Computed values

- PtNiSi2 in Pmn21, (100) surface, 7.0 Å film: GGA-PBE work function 4.82 eV
- trigonal GeC$_{5}$(11$\bar{2}$0) slab in P3m1, No. 156, thickness t = 4.1 Å: rev-vdW-DF2 work function 5.39 eV